With revTPSS, we obtain for La2Zn6Pb3Si in P-6m2 (remark: doubtful: it includes the strain energy of another functional's geometry) an energy of mixing from LaZn3Si2 and LaZn3Pb2 in the P6/mmm structure of 24.04 meV/atom.